Computed values

crystal, symmetry, system, theory, remark, binding energy (positive if they attract) [eV]
copper, "Fm-3m, no. 225", "pair of substitutional tungsten (replacing copper) and interstitial oxygen atoms, 108-site supercell, pair separation 3.11 Å, 3 common host neighbors, O coordinated by 6 Cu", r²SCAN, not checked against measurements, -0.215